Computed values

[r²SCAN] La8CoRh2Pd in P2/m, monoclinic: average net Bader charge per La atom = 1.01 e, average net Bader charge per Co atom = -1.85 e, average net Bader charge per Rh atom = -2.10 e, average net Bader charge per Pd atom = -1.99 e